Calculated properties

a Si dangling bond (backed by two Si and one O) near the interface of Al2O3 on Si(001), 0.6 Å into the Si from interface 1, the upper (001) face of Si against Al2O3, total charge 0, reaction: Si-H + HF → Si-F + H2 by r²SCAN + transition-state theory with a kT/h prefactor (remark: one path at one site in one model; not checked against measurements) => log10(k_forward [s⁻¹]), ZPE included, at 125 °C -6.6, log10(k_forward [s⁻¹]), ZPE included, at 400 °C 1.6, log10 k_−1 (k_−1 in s⁻¹, reverse step, ZPE-corrected) at 125 °C -5.2, log10 k_−1 (k_−1 in s⁻¹, reverse step, ZPE-corrected) at 400 °C 2.4